Computed values

compound; symmetry; method; result
Ce2Ti2SiO9; C2/m, No. 12; r²SCAN+U; "electron density-of-states effective mass 5.2 m_e; N_c at 300 K 3e+20 per cm³; separation between the lowest conduction band and the next one of the same spin 0.29 eV; m_h* (DOS) 27 m_e; 300 K effective density of valence-band states N_V 3.5e+21 per cm³; VB1–VB2 splitting in the spin channel of the VBM 0.18 eV"
ZnCr2VO6; P1; r²SCAN+U; "electron density-of-states effective mass 6.1 m_e; N_c at 300 K 3.7e+20 per cm³; separation between the lowest conduction band and the next one of the same spin 0.14 eV; opposite-spin CB edge relative to the overall CB minimum 0.72 eV; effective hole mass 5.5 m_e; m_h* (DOS) 7.1 m_e"
Ba3In2As4; C2/c, No. 15; r²SCAN+rVV10; "electron density-of-states effective mass 0.35 m_e; N_c at 300 K 5.2e+18 per cm³; energy difference between the first and second conduction bands 0.16 eV; effective hole mass 0.46 m_e; m_h* (DOS) 0.56 m_e; 300 K effective density of valence-band states N_V 1.1e+19 per cm³"
KHgScCl6; P-31c, No. 163; r²SCAN+rVV10; "electron density-of-states effective mass 2.8 m_e; N_c at 300 K 1.1e+20 per cm³; energy difference between the first and second conduction bands 0.00 eV; effective hole mass 9.9 m_e; m_h* (DOS) 20 m_e; 300 K effective density of valence-band states N_V 2.2e+21 per cm³"
IrSb2; P21/c, No. 14; r²SCAN; "electron density-of-states effective mass 2.2 m_e; N_c at 300 K 8.2e+19 per cm³; energy difference between the first and second conduction bands 0.00 eV; effective hole mass 0.31 m_e; m_h* (DOS) 0.96 m_e; 300 K effective density of valence-band states N_V 2.4e+19 per cm³"
AgAlS2 (silver aluminum sulfide); R3m, No. 160; r²SCAN; "electron density-of-states effective mass 0.26 m_e; N_c at 300 K 3.4e+18 per cm³; energy difference between the first and second conduction bands 1.65 eV; effective hole mass 0.72 m_e; m_h* (DOS) 3.3 m_e; 300 K effective density of valence-band states N_V 1.5e+20 per cm³"
La2NiO3F2; Cccm; r²SCAN+U; "electron density-of-states effective mass 5.0 m_e; N_c at 300 K 2.8e+20 per cm³; separation between the lowest conduction band and the next one of the same spin 0.44 eV; effective hole mass 1.4 m_e; m_h* (DOS) 2.6 m_e; 300 K effective density of valence-band states N_V 1.1e+20 per cm³"
K2Pb3Br8; C2/m, No. 12; r²SCAN+rVV10; "electron density-of-states effective mass 0.61 m_e; N_c at 300 K 1.2e+19 per cm³; energy difference between the first and second conduction bands 0.69 eV; effective hole mass 2.7 m_e; m_h* (DOS) 4.1 m_e; 300 K effective density of valence-band states N_V 2.1e+20 per cm³"
Ac2UO6; Immm; r²SCAN; "electron density-of-states effective mass 14 m_e; N_c at 300 K 1.4e+21 per cm³; energy difference between the first and second conduction bands 0.41 eV; effective hole mass 2.4 m_e; m_h* (DOS) 8.2 m_e; 300 K effective density of valence-band states N_V 5.9e+20 per cm³"
Ag2ZnP2O7 (silver zinc pyrophosphate); P42/mnm, No. 136; r²SCAN; "electron density-of-states effective mass 0.46 m_e; N_c at 300 K 7.7e+18 per cm³; energy difference between the first and second conduction bands 1.49 eV; effective hole mass 25 m_e; m_h* (DOS) 27 m_e; 300 K effective density of valence-band states N_V 3.6e+21 per cm³"
BaLaReN4; P21/m; r²SCAN; "electron density-of-states effective mass 2.2 m_e; N_c at 300 K 8.5e+19 per cm³; energy difference between the first and second conduction bands 0.18 eV; effective hole mass 7.4 m_e; m_h* (DOS) 12 m_e; 300 K effective density of valence-band states N_V 1.1e+21 per cm³"
CCl2F2 (dichlorodifluoromethane); Fdd2, No. 43; r²SCAN+rVV10; "electron density-of-states effective mass 4.8 m_e; N_c at 300 K 2.6e+20 per cm³; energy difference between the first and second conduction bands 0.03 eV; effective hole mass 11 m_e; m_h* (DOS) 21 m_e; 300 K effective density of valence-band states N_V 2.4e+21 per cm³"
Cs2OsO2F4; I4/mmm; r²SCAN; "electron density-of-states effective mass 7.4 m_e; N_c at 300 K 5e+20 per cm³; energy difference between the first and second conduction bands 0.00 eV; effective hole mass 41 m_e; m_h* (DOS) 31 m_e; 300 K effective density of valence-band states N_V 4.2e+21 per cm³"
NaCeCu2Cl8; P-1, No. 2; r²SCAN+U; "electron density-of-states effective mass 5.7 m_e; N_c at 300 K 3.4e+20 per cm³; separation between the lowest conduction band and the next one of the same spin 0.15 eV; opposite-spin CB edge relative to the overall CB minimum 0.29 eV; effective hole mass 9.1 m_e; m_h* (DOS) 5.3 m_e"
Ag5IO6 (silver orthoperiodate); R-3c, No. 167; r²SCAN; "electron density-of-states effective mass 0.54 m_e; N_c at 300 K 9.9e+18 per cm³; energy difference between the first and second conduction bands 1.23 eV; effective hole mass 2.8 m_e; m_h* (DOS) 11 m_e; 300 K effective density of valence-band states N_V 9.4e+20 per cm³"
RbTlCu2I4; I222, No. 23; r²SCAN+rVV10; "electron density-of-states effective mass 6.0 m_e; N_c at 300 K 3.7e+20 per cm³; energy difference between the first and second conduction bands 0.44 eV; effective hole mass 4.6 m_e; m_h* (DOS) 5.9 m_e; 300 K effective density of valence-band states N_V 3.6e+20 per cm³"